Computed values

DFT-r2SCAN run on BiO₆Sr₂V (Cmc2₁) finished: ρ = 5.33 g/cm³, energy above the convex hull of competing phases = -1 meV atom⁻¹, cohesive energy Ec = 5.44 eV per atom
DFT-PBE run on BaAu2GeSe4 (I222) finished: ρ = 6.53 g/cm³, energy above the convex hull of competing phases = -14 meV atom⁻¹, cohesive energy Ec = 3.47 eV per atom
DFT-r2SCAN run on Pr4O5Se (Cm) finished: ρ = 6.45 g/cm³
r2SCAN+rVV10 run on Ca5SnSb2 (I4/mcm) finished: ρ = 3.91 g/cm³, energy above the convex hull of competing phases = 25 meV atom⁻¹, cohesive energy Ec = 3.55 eV per atom, DOS at the Fermi level = 0.21 per eV per atom
DFT-r2SCAN run on AcH₃ (P6₃/m) finished: ρ = 5.25 g/cm³, energy above the convex hull of competing phases = 111 meV atom⁻¹, cohesive energy Ec = 3.20 eV per atom
DFT-r2SCAN run on Sb₅Te₄ (C2/m), non-spin-polarized finished: ρ = 6.24 g/cm³, cohesive energy Ec = 2.48 eV per atom, DOS at the Fermi level = 0.271 per eV per atom
DFT-r2SCAN run on NaNbSTe (P6₃mc) finished: ρ = 5.32 g/cm³, energy above the convex hull of competing phases = 56 meV atom⁻¹, cohesive energy Ec = 4.23 eV per atom
r2SCAN+rVV10 run on CsYHgTe3 (Cmcm) finished: ρ = 6.08 g/cm³, energy above the convex hull of competing phases = -26 meV atom⁻¹, cohesive energy Ec = 3.42 eV per atom
DFT-r2SCAN run on LiN₄NaRe₂ (P3̄m1) finished: ρ = 9.68 g/cm³, energy above the convex hull of competing phases = 2 meV atom⁻¹
DFT-r2SCAN run on CuFSSr (P4/nmm) finished: ρ = 5.01 g/cm³, energy above the convex hull of competing phases = -17 meV atom⁻¹, cohesive energy Ec = 4.69 eV per atom
DFT-r2SCAN run on LaRhSi₂ (Cmcm) finished: ρ = 6.40 g/cm³, energy above the convex hull of competing phases = 5 meV atom⁻¹, cohesive energy Ec = 5.67 eV per atom, DOS at the Fermi level = 0.48 per eV per atom
r2SCAN+rVV10 run on Cl₂Ge₂O (C2/m) finished: ρ = 3.24 g/cm³, cohesive energy Ec = 3.77 eV per atom
DFT-r2SCAN run on SnS (P1) finished: ρ = 4.73 g/cm³, cohesive energy Ec = 3.59 eV per atom [experiment: SnS (Pnma): density = 5.08 g/cm³ (288 to 298 K), cohesive energy = 3.53 eV per atom (heats of formation)]
r2SCAN+rVV10 run on ClPSi (P3̄m1) finished: ρ = 2.35 g/cm³, energy above the convex hull of competing phases = 12 meV atom⁻¹, cohesive energy Ec = 3.94 eV per atom
DFT-r2SCAN run on Li5CuN2 (P6/mmm) finished: ρ = 2.43 g/cm³, energy above the convex hull of competing phases = 7 meV atom⁻¹, cohesive energy Ec = 3.09 eV per atom
DFT-r2SCAN run on H₆IrLi₂Ni (Fm3̄m) finished: ρ = 6.06 g/cm³, energy above the convex hull of competing phases = 42 meV atom⁻¹, cohesive energy Ec = 3.21 eV per atom, DOS at the Fermi level = 0.14 per eV per atom
DFT-r2SCAN run on H₂Ta (P6₃mc) finished: ρ = 13.23 g/cm³, energy above the convex hull of competing phases = 22 meV atom⁻¹, cohesive energy Ec = 4.32 eV per atom, DOS at the Fermi level = 0.23 per eV per atom
r2SCAN+rVV10 run on CsS₂Tm (P6₃/mmc) finished: ρ = 5.50 g/cm³
r2SCAN+rVV10 run on K₂O₃Ti (Cmcm) finished: ρ = 3.09 g/cm³, energy above the convex hull of competing phases = -61 meV atom⁻¹, cohesive energy Ec = 5.25 eV per atom [experiment: density = 3.1 g/cm³ (orthorhombic, 298 K)]
r2SCAN+rVV10 run on Br₂Cl₂Zr (Cmmm) finished: ρ = 3.71 g/cm³, energy above the convex hull of competing phases = 64 meV atom⁻¹, cohesive energy Ec = 4.12 eV per atom
DFT-r2SCAN run on HgMoO₄ (Pmn2₁) finished: ρ = 6.31 g/cm³, energy above the convex hull of competing phases = 70 meV atom⁻¹, cohesive energy Ec = 4.42 eV per atom
r2SCAN+rVV10 run on Bi₂Po₂S (R3̄m) finished: ρ = 8.73 g/cm³, energy above the convex hull of competing phases = -7 meV atom⁻¹, cohesive energy Ec = 2.88 eV per atom
DFT-r2SCAN run on H₁₅Zr₄ (I4̄3d) finished: ρ = 4.80 g/cm³, energy above the convex hull of competing phases = 1 meV atom⁻¹, cohesive energy Ec = 3.44 eV per atom, DOS at the Fermi level = 0.22 per eV per atom
optB86b-vdW run on cubic CsSnI3 (Pm-3m) finished: ρ = 4.50 g/cm³, energy above the convex hull of competing phases = 31 meV atom⁻¹
DFT-r2SCAN run on F₆K₂LiTl (I4/m) finished: ρ = 4.62 g/cm³, cohesive energy Ec = 3.75 eV per atom
vdW-DF-cx run on SnTe (R3̄m) finished: ρ = 6.32 g/cm³, energy above the convex hull of competing phases = 66 meV atom⁻¹, DOS at the Fermi level = 0.06 per eV per atom [experiment: SnTe (Fm-3m): density = 6.445 g/cm³ (single crystal, 300 K)]
r2SCAN+rVV10 run on Cl₂NSc₂ (R3̄m) finished: ρ = 3.41 g/cm³, energy above the convex hull of competing phases = -42 meV atom⁻¹, cohesive energy Ec = 5.51 eV per atom, DOS at the Fermi level = 0.28 per eV per atom
r2SCAN+rVV10 run on NaY4Se5 (R-3m) finished: ρ = 5.32 g/cm³, energy above the convex hull of competing phases = 9 meV atom⁻¹, cohesive energy Ec = 5.22 eV per atom, DOS at the Fermi level = 0.39 per eV per atom
DFT-r2SCAN run on LiCl (P63mc) finished: ρ = 1.72 g/cm³, cohesive energy Ec = 3.51 eV per atom [experiment: LiCl (Fm-3m): cohesive energy = 165.2 kcal/mol; LiCl (rock-salt, Fm-3m): density = 2.068 g/cm³ (298 K)]
DFT-r2SCAN run on CaH₂Pd₂ (Immm) finished: ρ = 6.67 g/cm³, cohesive energy Ec = 3.44 eV per atom, DOS at the Fermi level = 0.249 per eV per atom
r2SCAN+rVV10 run on monoclinic InGaO3 (C2/m) finished: ρ = 6.32 g/cm³, energy above the convex hull of competing phases = 10 meV atom⁻¹, cohesive energy Ec = 4.87 eV per atom
DFT-r2SCAN run on Ca₂MgN (P6₃/mmc) finished: ρ = 2.05 g/cm³, energy above the convex hull of competing phases = 59 meV atom⁻¹, cohesive energy Ec = 3.30 eV per atom, DOS at the Fermi level = 0.32 per eV per atom